According to r2SCAN+rVV10, the (100) surface of MnTa2B2 [No. 127] has a surface energy of 3.5 J/m².
At the r2SCAN level, the (001) surface of beta-LaS2 shows a surface energy of 0.6 J/m².
At the HSE06 level, Ba2ZnN2 [I4/mmm] shows a theoretical smallest direct gap of 1.27 eV.
At the r2SCAN+rVV10 with the gap of HSE06, with independent particles level, full-Heusler TiFe2Si shows an imaginary refractive index k of the film at 193 nm of 3.15 and a 193 nm refractive index (RI) of the film of 1.79.
According to strained cells' stresses (r2SCAN+rVV10), SiTe2 [No. 15] (temperature: 600, bands: hse06, carriers: electrons, doping: 19) has a longitudinal elastic modulus (AMSET input) of 39 GPa.
According to r2SCAN+rVV10, Hf5Sn4 [P63/mcm] has an E_p,mid/E_p,max of the three principal plasma energies of 0.62, a flat-surface solar absorptance of 47 %, a luminous transmittance in daylight (10 nm film) of 24 %, a plasmonic FOM (−Re ε/Im ε) at 633 nm of 0.00, a power reflection coefficient at 633 nm of 52 % and a polarization-dependent reflectance difference (633 nm) of 4 points.
According to r2SCAN+U, MgMn(CO3)2 [R-3] has a thermal-conductivity-weighted median phonon mean free path Λ_50 at 300 K (Boltzmann transport, r2SCAN with Hubbard U) of 17.7 nm and a four-phonon contribution to the total scattering rate of heat-carrying phonons at 300 K (BTE, r2SCAN+U) of 9.2 %.
At the r2SCAN level, ZrHf4N4 [No. 87] shows an E_p,mid/E_p,max of the three principal plasma energies of 1, a flat-surface solar absorptance of 37 %, a luminous transmittance in daylight (10 nm film) of 24 %, a plasmonic FOM (−Re ε/Im ε) at 633 nm of 0.16, a power reflection coefficient at 633 nm of 63 % and a polarization-dependent reflectance difference (633 nm) of 10 points.
At the AMSET without the carriers' screening of phonons (r2SCAN's bands fitted to HSE06's, with spin-orbit coupling) level, hexagonal GaTe shows a fraction of electron scattering due to polar phonons in the pure crystal at 600 K of 89 %, an n-type power factor anisotropy at 600 K (AMSET, best-axis peak over worst-axis value at the same doping) of 1.1, an AMSET power factor at 600 K and optimal electron doping along the most favourable axis of 29.0 μW/(cm K²), an electrical conductivity at an electron concentration of 10¹⁹ cm⁻³ and 600 K (AMSET) of 177 S/cm and an electron drift mobility μ computed using AMSET at a carrier density of 10¹⁹ cm⁻³ and 600 K of 110 cm2/V·s.
According to r2SCAN, from the optical spectrum, Heusler AlTiFe2 has a free-carrier plasma energy of 2.98 eV.
According to r2SCAN, on the structure from r2SCANh, GaCa3As3 [No. 62] has a high-frequency dielectric constant calculated with r2SCAN of 9.42.
At the r2SCAN with the coupling to phonons level, Hf3Sc2N4 [No. 12] shows a r2SCAN Sommerfeld coefficient of 10.51 mJ/(mol K²).
According to r2SCAN+rVV10, Ti2VMo2 [I4/mmm] has an E_p,mid/E_p,max of the three principal plasma energies of 1, a flat-surface solar absorptance of 35 %, a luminous transmittance in daylight (10 nm film) of 19 %, a plasmonic FOM (−Re ε/Im ε) at 633 nm of 0.18, a power reflection coefficient at 633 nm of 61 % and a polarization-dependent reflectance difference (633 nm) of 0 points.
At the r2SCAN level, the (112) surface of Be3Mn [No. 123] shows a surface energy of 2.7 J/m².
At the r2SCAN level, ZrTe4 [P4/mcc] (remark: metallic, and in good metals electrons carry most of the heat) shows an electronic thermal conductivity LσT at 300 K (Wiedemann–Franz) of 8.10 W/mK, a Debye-averaged speed of sound of 2.11 km/s, a maximum sound velocity over all directions of 3.51 km/s, a speed of the slowest acoustic mode in its slowest direction of 1.58 km/s, an acoustic impedance Z (polycrystal) of 19.2 MRayl and an amorphous limit of the lattice thermal conductivity at 300 K from the Cahill model of 0.37 W/mK.
At the r2SCAN level, HfGeTe3 [No. 62] shows a density of 6.29 g cm⁻³, an energy relative to competing phases of 30 meV/atom and an E_coh per atom of 4.00 eV atom⁻¹.